Computed values

We ran DFT (r2SCAN) on a (110) film of Sc3Pd2Zn (about 9 Å thick) and found that its work function is 3.62 eV.
We ran DFT (PBEsol) on Cs4Tl4Te4SeS [#2] and found that its volume is 41.2 Å³/atom.
We ran r2SCAN+rVV10 on NaAg3ZrS4 [#215] and found that its volume is 24.8 Å³/atom.
We ran DFT (PBEsol) on AgBC4N4 [P-43m] and found that its longitudinal speed of sound in a polycrystal is 4.894 km/s.
When a neutral Rh vacancy (4-fold site) in ScRh6As4 [P-6m2] (33-atom cell) is calculated with TPSS, the density of states within about 0.4 eV of the Fermi level is 0.520 states/eV per atom.
We ran DFT (PBEsol) on a film with its surfaces parallel to the (100) planes of CaPd2Sn (roughly 8 angstroms thick, using the ordered phase's crystallographic axes, outermost tin atoms replaced by aluminum) and found that its mean distance to the nearest neighbour is 2.580 Å, its height between the outermost atoms is 6.306 Å and its distance from a replaced site to the nearest atom of the rest of the film is 2.381 Å.
We ran DFT (r2SCAN) on Ba3MoO6 [R-3] and found that its calculated widest gap near the Fermi level is 2.781 eV and its calculated gap between filled and empty levels is 2.781 eV.
We ran DFT (PBEsol) on a film with its surfaces parallel to the (11-20) planes of Sc2SiS (roughly 7 Å in thickness, a {110} face of the cubic parent, outermost scandium substituted with yttrium) (remark: doubtful) and found that its density of states within about 0.2 eV of the Fermi level is 0.517 states/eV per atom.
When CdHg3ZnSe5 [Imm2] is calculated with PET-MAD-S 1.6 (machine-learned potential) (remark: without LO-TO splitting), the highest zone-center phonon frequency is 200 cm-1.
We ran MVS on a two-dimensional structure of GeSe [#166] (1-layer slab) and found that its hole mass (harmonic mean over directions) is 1.860 m_e.
We ran DFT (r2SCAN) on LaRhCuZn [#160] and found that its formation energy is -0.47 eV/atom.
When MgCdSeTe(010) surface [#9] (17.6 Å slab) is calculated with DFT (LDA), the ionization energy is 5.82 eV.